Simulation summary

crystal	symmetry	lab value	method	result
Ba2ZrSnO6	Fm-3m	-	r2SCAN	density 6.668 g/cm³; mean distance to the nearest neighbour 2.248 Å; lattice constant a 8.331 Å; mean distance from the Zr site to its 6 nearest neighbours 2.095 Å
cinnabar-type HgSe	P3221	HgSe (tiemannite, F-43m): density = 8.266 g/cm³	r2SCAN	density 8.336 g/cm³; mean distance to the nearest neighbour 2.516 Å; lattice constant a 4.414 Å; lattice constant c 9.902 Å; mean distance from the Se site to its 4 nearest neighbours 2.893 Å
Rb<sub>2</sub>Na<sub>2</sub>TiSe<sub>4</sub>	C222	-	r2SCAN	density 3.100 g/cm³; mean distance to the nearest neighbour 2.764 Å; lattice constant a 6.707 Å; lattice constant b 13.85 Å; lattice constant c 6.695 Å; mean distance from Na to its 4 nearest neighbours 2.817 Å
GaAl<sub>3</sub>P<sub>2</sub>NAs	Pm	-	r2SCAN	density 3.458 g/cm³; mean distance to the nearest neighbour 2.159 Å; lattice constant a 6.074 Å; lattice constant b 3.683 Å; lattice constant c 6.472 Å; β of the conventional cell 90.36 °